formula & symmetry & system & method & result \\
\hline
PbZnF6 & R-3 & holes & HSE06+SOC & maximum PF/τ at 300 K 38 ×10¹⁰ W/(m K² s); maximum PF/τ at 600 K 59 ×10¹⁰ W/(m K² s); maximum PF/τ at 900 K 64 ×10¹⁰ W/(m K² s) \\
Fe$_{2}$HfSi & Fm-3m & - & DFT-r2SCAN & ΔE$_{hull}$ 189 meV/atom; cohesive energy E$_{c}$ 5.41 eV/atom; mass density 10.54 g/cc; spin-orbit-corrected formation energy per atom -0.331 eV/atom \\
Zn$_{2}$SiO$_{5}$ & Imm2 & - & DFT-r2SCAN & maximum polar-mode LO frequency ω$_{LO}$ 1113 cm-1 \\
MgZrNi$_{4}$ & F-43m & - & DFT-r2SCAN & transition temperature T$_{c}$ calculated with μ* set to 0.10 0.00 K; transition temperature T$_{c}$ calculated with μ* set to 0.16 0.00 K \\
Y2CdGe2 & P4/mbm & - & DFT-r2SCAN & α$_{a}$ (300 K) 16.9 10⁻⁶/K; linear thermal expansion coefficient α$_{b}$ at 300 K 16.9 10⁻⁶/K; linear thermal expansion coefficient along the c axis at 300 K 7.1 10⁻⁶/K \\
CuGa$_{3}$As$_{2}$Te$_{2}$ & P-4m2 & - & HSE06+SOC & thermoelectric power of the undoped crystal parallel to the a axis at 600 K -358 uV/K; thermoelectric power of the undoped crystal parallel to the a axis at 900 K -264 uV/K; intrinsic c-axis thermopower at 600 K -497 uV/K; intrinsic c-axis thermopower at 900 K -391 uV/K \\
AlSiP & P3m1 & temp. 300 K & DFT-r2SCAN & median mean free path (MFP) of heat-conducting phonons 230 nm; κ-weighted median phonon speed 4.4 km/s; median relaxation time of heat-carrying phonons 52 ps \\
AlCr$_{3}$VS$_{8}$ & R3m & temp. 300 K & DFT-r2SCAN & median mean free path (MFP) of heat-conducting phonons 87 nm; κ-weighted median phonon speed 3.3 km/s; median relaxation time of heat-carrying phonons 22 ps \\
KGdGeS$_{4}$ & P2$_{1}$ & - & r2SCAN+rVV10 and HSE06 & elastic constant C$_{44}$ 10.0 GPa; elastic constant C$_{55}$ 15.1 GPa; elastic constant C$_{66}$ 17.5 GPa; elastic constant C$_{15}$ -9.6 GPa; elastic constant C$_{25}$ 0.2 GPa; elastic constant C$_{35}$ 0.6 GPa \\
La$_{2}$CuAlS$_{5}$ & Cmc2$_{1}$ & electrons & r2SCAN+SOC & maximum PF/τ at 300 K 4.6 ×10¹⁰ W/(m K² s); maximum PF/τ at 600 K 12 ×10¹⁰ W/(m K² s); maximum PF/τ at 900 K 18 ×10¹⁰ W/(m K² s) \\
YZnSbO & P4/nmm & temp. 600 K & DFT-r2SCAN & lattice thermal conductivity (κ$_{l}$) along [100] 1.7 W m⁻¹ K⁻¹; b-axis lattice thermal conductivity 1.7 W m⁻¹ K⁻¹; κ$_{ph}$ ∥ c 0.81 W m⁻¹ K⁻¹ \\
ZnMoN$_{2}$ & P6$_{3}$/mmc & holes & HSE06+SOC & S (900 K, doping 1e+18 cm⁻³) 456 uV/K; S (900 K, doping 1e+19 cm⁻³) 393 uV/K; S (900 K, doping 1e+20 cm⁻³) 207 uV/K; S (900 K, doping 1e+21 cm⁻³) 64 uV/K \\